Simulation summary

DFT (r2SCAN) predicts that the (100) surface of In4B9Se9 [P-1] has an ionization potential of 5.23 eV.